Simulation summary

formula; symmetry; system; method; result
Zn3Rh2Mg; P2_1/m; -; PBEsol; N(E) within ~0.4 eV of EF 0.385 states/eV per atom
InAlAs2; Amm2; Pb substituting for In (8-fold site), 1 in 12; MS-PBEl; N(E) within ~0.4 eV of EF 0.309 states/eV per atom
SnAuPt6; P4/mmm; -; HISS; N(E) within ~0.4 eV of EF 0.658 states/eV per atom
RuV8Nb3; R3m; tantalum dopant on a niobium site (next to 3 Nb, 1 Ru and 12 V), dopant: Ta, 11.1%; PBEsol; N(E) within ~0.4 eV of EF 0.903 states/eV per atom
ZrIn2Al; I4/mmm; neutral Al interstitial, 36-atom cell; r2SCAN; N(E) within ~0.4 eV of EF 0.258 states/eV per atom
W2V2S5Se3; P3m1; Sb substituting for W (site 2 of 2), 1 in 6; GAM; "N(E) within ~0.4 eV of EF 0.302 states/eV per atom; spin polarisation in the vicinity of the Fermi level 8.73 %; M_tot per cell 6.071 Bohr magnetons; maximum local spin moment 1.321 Bohr magnetons"
La8As3Se5; R-3m; iodine dopant on a selenium site (site 1 of 3), 1 of 10 replaced; vdW-DF3-opt1; N(E) within ~0.4 eV of EF 0.492 states/eV per atom
Co2Ga3; P-3m1; neutral Co interstitial, 30-atom cell; PBEsol; N(E) within ~0.4 eV of EF 0.699 states/eV per atom
L12 GaFe3; -; bismuth dopant on a gallium site, 1 of 8 replaced; PBEsol; "N(E) within ~0.4 eV of EF 0.641 states/eV per atom; spin polarisation in the vicinity of the Fermi level -37.08 %; M_tot per cell 54.61 Bohr magnetons; maximum local spin moment 2.353 Bohr magnetons"
ZnPd6Mo; P4/mmm; neutral boron at an interstitial site, 32-atom host supercell; HSE06; N(E) within ~0.4 eV of EF 0.310 states/eV per atom
Au5Pd5Mg2; C2/m; neutral magnesium antisite on the palladium site (next to 6 Au, 2 Mg and 4 Pd), 36-atom host supercell; HSE12; N(E) within ~0.4 eV of EF 0.230 states/eV per atom
GaCo3Ge2; P6/mmm; -; EV93; "N(E) within ~0.4 eV of EF 0.813 states/eV per atom; spin polarisation in the vicinity of the Fermi level -41.41 %; maximum local spin moment 0.286 Bohr magnetons"